{"formula": "Cd2SPo (1 1 0)", "sg": "I-42d", "case": "film 8.9 angstroms in thickness", "xc": "HSEsol", "remark": "doubtful: it includes the strain energy of another functional's geometry", "surface energy per unit area [J m⁻²]": 0.3}